PBEsol predicts that the band of the symmetric Si-C stretch of CH3 bonded to Si (mixed with the motion of the slab's own bonds; one mode per cell) at the reacting site after the step SiMe3(NMe2) → SiMe3* + NMe2* on bare α-quartz SiO2(0001), closed by siloxane bridges (1.4 nm² cell) (remark: such values missed their lab check in r2SCAN+rVV10; the product may have lower forms; less sure, as it couples to atoms that were held) has a ν̃_harm of 591 cm⁻¹.
r²SCAN+rVV10 predicts that the band of the twist of NH2 bonded to Hf and Si (mixed with the wag of NH2 bonded to Hf and Si; 2 modes per cell) at the reacting site after the step N-H* + HfCl4 → N-HfCl3* + HCl on β-Si$_3$N$_4$(0001) functionalized with NH$_2$ at 6.0/nm² and NH at 6.0/nm² (cell area 1.5 nm²) (remark: such values missed their lab check in r2SCAN+rVV10; the product may have lower forms) has an intensity-weighted band center in the harmonic approximation of 972 cm⁻¹ and a harmonic vibrational frequency upon H-to-D isotopic substitution of 743 cm⁻¹.
rev-vdW-DF2 gives the band of the O-H stretch of hydrogen-bonded OH bonded to two Zn (the higher in wavenumber of 2 such; one mode per cell) at the reacting site after the step O-MoO2Cl* + H2O → O-MoO2(OH)* + HCl (earlier: MoO2Cl2 binds at O-H and loses Cl as HCl) on amorphous InGaZnO$_4$ with 6.9 OH/nm² (cell area 1.2 nm²) (remark: such values missed their lab check in r2SCAN+rVV10; one small patch, and a learned potential made the glass; the product may have lower forms) a ν̃_harm of 3607 cm⁻¹.